YMgPt$_{4}$Si$_{2}$ [Amm2]; DFT-r2SCAN; real dielectric function ε$_{1}$(633 nm): 0.76; imaginary part of the dielectric function at 633 nm: 17
ScZr$_{2}$NiAg$_{2}$Al$_{3}$ [Amm2]; DFT-r2SCAN; real dielectric function ε$_{1}$(633 nm): -0.86; imaginary part of the dielectric function at 633 nm: 19
YCu$_{5}$In$_{7}$ [Imm2]; DFT-r2SCAN; real dielectric function ε$_{1}$(633 nm): -15; imaginary part of the dielectric function at 633 nm: 38
TaCuZn$_{2}$ [P4mm]; DFT-r2SCAN; real dielectric function ε$_{1}$(633 nm): 3.1; imaginary part of the dielectric function at 633 nm: 13
Nb$_{8}$Ru [I4/mmm]; DFT-r2SCAN; real dielectric function ε$_{1}$(633 nm): -6.9; imaginary part of the dielectric function at 633 nm: 30
Y3Au2Zn [P4/mmm]; DFT-r2SCAN; real dielectric function ε$_{1}$(633 nm): -2.1; imaginary part of the dielectric function at 633 nm: 10
MgZrCu2 [P63/mmc]; DFT-r2SCAN; real dielectric function ε$_{1}$(633 nm): 2.2; imaginary part of the dielectric function at 633 nm: 15
Hf2CrCo3 [R-3m]; DFT-r2SCAN; real dielectric function ε$_{1}$(633 nm): -0.85; imaginary part of the dielectric function at 633 nm: 32
La$_{4}$Pd$_{2}$Ga$_{5}$ [P2/m]; DFT-r2SCAN; real dielectric function ε$_{1}$(633 nm): -7.4; imaginary part of the dielectric function at 633 nm: 18
Mn4InGeC2 [P-6m2]; DFT-r2SCAN; real dielectric function ε$_{1}$(633 nm): 9.0; imaginary part of the dielectric function at 633 nm: 28
ScNiRuAl [F$\bar{4}$3m]; DFT-r2SCAN; real dielectric function ε$_{1}$(633 nm): -0.05; imaginary part of the dielectric function at 633 nm: 13
Ca$_{2}$FeAuN [P4/mmm]; DFT-r2SCAN; real dielectric function ε$_{1}$(633 nm): 6.4; imaginary part of the dielectric function at 633 nm: 12
LaAsSe [I4/mmm]; r²SCAN+rVV10; real dielectric function ε$_{1}$(633 nm): 0.55; imaginary part of the dielectric function at 633 nm: 3.6
Sc$_{2}$Pd$_{5}$Sn [Pbam]; DFT-r2SCAN; real dielectric function ε$_{1}$(633 nm): 4.8; imaginary part of the dielectric function at 633 nm: 22
Y$_{5}$SbS$_{4}$ [Immm]; DFT-r2SCAN; real dielectric function ε$_{1}$(633 nm): -3.1; imaginary part of the dielectric function at 633 nm: 2.5
ScZn$_{2}$Al [Ama2]; DFT-r2SCAN; real dielectric function ε$_{1}$(633 nm): -5.7; imaginary part of the dielectric function at 633 nm: 21
Ca$_{4}$Pd$_{7}$Au$_{6}$ [Im$\bar{3}$m]; DFT-r2SCAN; real dielectric function ε$_{1}$(633 nm): -1.0; imaginary part of the dielectric function at 633 nm: 13
Au$_{7}$In$_{2}$SnSb$_{2}$ [C2/m]; DFT-r2SCAN; real dielectric function ε$_{1}$(633 nm): -18; imaginary part of the dielectric function at 633 nm: 23
Ba$_{2}$AgAu$_{6}$Sn [C2/m]; DFT-r2SCAN; real dielectric function ε$_{1}$(633 nm): -8.4; imaginary part of the dielectric function at 633 nm: 15
SrIr$_{2}$SnSb [P4/nmm]; DFT-r2SCAN; real dielectric function ε$_{1}$(633 nm): -1.3; imaginary part of the dielectric function at 633 nm: 12
Hf$_{2}$VAl$_{3}$ [P6$_{3}$/mmc]; DFT-r2SCAN; real dielectric function ε$_{1}$(633 nm): 1.5; imaginary part of the dielectric function at 633 nm: 23
Ag$_{5}$S$_{2}$F$_{2}$ [C2/m]; DFT-r2SCAN; real dielectric function ε$_{1}$(633 nm): 3.5; imaginary part of the dielectric function at 633 nm: 1.7
YPdAl$_{3}$ [Pnma]; DFT-r2SCAN; real dielectric function ε$_{1}$(633 nm): -0.71; imaginary part of the dielectric function at 633 nm: 22
BaPt$_{3}$GeSi [Cmcm]; DFT-r2SCAN; real dielectric function ε$_{1}$(633 nm): 3.6; imaginary part of the dielectric function at 633 nm: 11